compound; symmetry; case; theory; remark; result; measured
LiGe; I41/a; (110) surface, 7.0 Å film; PBEsol; -; work function 3.5 eV; -
Hf3 S5 Se3 Sn1; Cm; -; PBE+D3(BJ); -; energy of formation -1.2 eV per atom; -
Ag2 Y3; P4/mbm; -; PBE; -; volume 26 Å³ per atom; -
low quartz (SiO2); -; (0001) slab, 10.9 Å thick layer; PBE+D3(BJ); -; calculated band gap 3.8 eV; bulk SiO2 (quartz, P3121): band gap = 9.0 eV (approximate)
Ni; -; (0001)-oriented film, about 10 Å thick, with copper in place of the outermost nickel; vdW-DF2; -; "density of states within about 0.2 eV of the Fermi level 1.214 states/eV per atom; spin polarisation near the Fermi level -70.64 %; largest spin moment on one atom 0.636 μB"; -
Cd1 Mg1 S1 Se1(11-20) surface; P3m1; 8.3 Å thick layer; PBE; -; calculated band gap 2.4 eV; -
WMo3; R-3m; (0001) surface, 5.5 Å film; MACE-MPA-0 (machine-learned potential); -; surface energy 3.4 J/m²; -
ordered Ta0.25Nb0.75N; P-6m2; -; PBEsol; -; "lattice constant a 2.954 Å; lattice constant c 11.05 Å"; -
Hf2 S2 Se1 Te1; Pm; Ta_Hf defect (next to 5 S and 1 Se), sublattice concentration 1/8; optB88-vdW; -; density of states within about 0.4 eV of the Fermi level 0.408 states/eV per atom; -
ordered PtS0.5Se1.5; Pm; two-dimensional (2D) nanosheet, 2-layer-thick film; LDA; doubtful; ionization potential 5.2 eV; -
Al3 As3 Ga1 Sb1(010) surface; Cm; 4.1 Å thick layer; PBE+D3(BJ); -; electron affinity 3.8 eV; -
Bi3 Sr1(111) surface; Pm-3m; 8.6 Å thick layer; vdW-DF-cx; -; density of states within about 0.2 eV of the Fermi level 0.610 states/eV per atom; -
ScAlIn2O6; R3; -; PBEsol; -; "mean electronic relative permittivity 4.554; long-wavelength refractive index (mean over directions) 2.134; birefringence (extraordinary less ordinary index) -0.072"; -
Ge1 S1 Sn1 Te1; R3m; In_Ge defect, sublattice concentration 1/7; r2SCAN+rVV10; doubtful; substitution energy -0.3 eV; -
PdSeS; P21/c; -; PBEsol; -; energy of formation -0.3 eV per atom; -
Al2 N1 P1(11-20) surface; R3m; 6.9 Å thick layer; PBE+D3(BJ); -; electron affinity 3.8 eV; -
Al1 Au1; -; (100)-oriented film, about 13 Å thick, with thallium in place of the outermost aluminum; PBE; -; "mean distance to the nearest neighbour 2.639 Å; height between the outermost atoms 12.77 Å; distance from a replaced site to the nearest atom of the rest of the film 3.023 Å"; -
Ag1 Au2; Immm; -; PET-OMat-S (machine-learned potential); -; energy of formation -0.1 eV per atom; -
S1 Sn1(110) surface; Pnma; 9.4 Å thick layer; HSE06@PBE; -; calculated smallest direct gap 1.155 eV; bulk S1 Sn1 (orthorhombic, Pnma): smallest direct gap = 1.3 eV (bulk)
ordered Sn0.25Ge0.75Te(010) surface; Cm; 4.2 Å thick layer; HSE06; -; calculated band gap 0.8 eV; -
ordered Mg0.5Zn0.5Se; P3m1; neutral v_Zn defect, 36-atom simulation cell; PBEsol; doubtful: the moment doesn't fit the electron count, so bands are partly filled on this k-mesh; "net spin moment of the cell 1.49 μB; largest spin moment on one atom 0.176 μB"; -
Bi1 Sb1 Sn1 Te4; R3m; two-dimensional (2D) nanosheet, 2-layer-thick film; LDA; doubtful; ionization potential 5.1 eV; -
ZrTiS4; P-3m1; neutral S interstitial, 24-atom cell; r2SCAN+D3(BJ); -; largest shift of a host atom 0.271 Å; -
ordered Ge1.5Si1.5N4; Pm; C_N defect (site 6 of 8), sublattice concentration 1/16; PBE0@PBE; -; "calculated gap between filled and empty levels 2.659 eV; net spin moment of the cell 1 μB; largest spin moment on one atom 0.227 μB"; -